DFT results

[r2SCAN+rVV10] orthorhombic Sr₃InP₃ (100) surface (Pnma, #62), top layer P, then Sr: outer atoms move out from slab middle (P) = -0.06 Å
[r2SCAN+rVV10] monoclinic La₄PtTe₂S (001) surface (P2/m, #10), top layer a half-occupied layer of Te, then La: tensile surface stress averaged over directions = 0.3 N/m
[HSE06] HfZrO4 (Pc), Mg on Hf's site next to Si on Hf's site, an ordered alloy (remark: the host may rearrange around Mg_Hf–Si_Hf(+1); a lower state of Mg_Hf–Si_Hf(+1) may be missing; the host may rearrange around Mg_Hf(0)): binding energy (positive if they attract) (Mg_Hf(0) + Si_Hf(+1) → Mg_Hf–Si_Hf(+1)) = 1.48 eV
[r2SCAN with HSE06 band edges] double perovskite Ba₂ZnMoO₆, H in an interstitial position (remark: further charges may be stable): zero phonon line (hole capture at charge 0) = 2.97 eV, relaxation energy (hole capture at charge 0) = 0.82 eV, mean phonon energy (hole capture at charge 0) = 73 meV, lower bound on the Huang Rhys factor (hole capture at charge 0) = 11.1, classical barrier to nonradiative capture (hole capture at charge 0) = 1.42 eV, emission peak if radiative (hole capture at charge 0) = 2.15 eV